Simulation summary

Compound  Symmetry  Method  Spin magnetisation [T]
MnPdZn2  Fm-3m, No. 225  r2SCAN+SOC  0.81
WFe4Rh  F-43m, No. 216  r2SCAN+SOC  1.43
cubic trivanadium silicide  -  r2SCAN+SOC  0.17
MnCo  Pm-3m, No. 221  r2SCAN+SOC  2.06
Mn2Ge  I4/mmm, No. 139  r2SCAN+SOC  0.72